CoCuAl3 [R3m], neutral Al vacancy (next to 9 Al and 3 Cu), 35-atom cell, from the pure elements; GGA-PBEsol; E_form: 0.89 eV
ordered ScAs0.5Sb0.5 [P6_3/mmc], neutral interstitial lithium atom, pure-element reservoirs, 32-atom supercell; r²SCAN; E_form: -0.19 eV
ordered Ga0.75Al0.25P0.25As0.75 [Pc], neutral gallium self-interstitial, pure-element reservoirs, 32-atom supercell; TM (remark: doubtful: it includes the strain energy of another functional's geometry); E_form: 2.19 eV
Heusler Cu2InTi, neutral indium monovacancy, pure-element reservoirs, 32-atom supercell; GGA-PBEsol; E_form: 2.01 eV
ordered Hg0.5Zn0.5Se [P1], neutral selenium monovacancy (site 3 of 4), pure-element reservoirs, 32-atom supercell; PET-OMAD-S (machine-learned potential); E_form: 1.68 eV
B3Ir [P6_3/mmc], neutral boron monovacancy (6-fold site), 32-atom simulation cell, Ir-rich chemical potentials; HSE (remark: doubtful: it includes the strain energy of another functional's geometry); E_form: 0.54 eV
AuMg2Pd9 [P4/mmm], neutral magnesium antisite on the palladium site (site 1 of 4), pure-element reservoirs, 24-atom supercell; DFT-LDA (remark: doubtful: it includes the strain energy of another functional's geometry); E_form: -1.83 eV
O6Sc2VZn [P1], neutral oxygen monovacancy (site 5 of 6), pure-element reservoirs, 30-atom supercell; r²SCAN; E_form: 5.24 eV